Within optB88-vdW, Ba2Br2HgOS (space group Cm, #8) (remark: doubtful: it includes the strain energy of another functional's geometry) is found to have an energy of mixing from Ba2HgO2Br2 and Ba2HgS2Br2 in the C2/m structure of 31.60 meV/atom.